First-principles data

trigonal HfZrTi4N6 [P3m1, No. 156], neutral Ti vacancy (site 3 of 4), supercell of 48 atoms by r2SCAN+SOC -> density of states N(E) averaged over approximately EF ± 0.4 eV 0.354 states/eV per atom
monoclinic Y3Cu9Al2 [C2/m, No. 12] by PBEsol -> density of states N(E) averaged over approximately EF ± 0.4 eV 0.521 states/eV per atom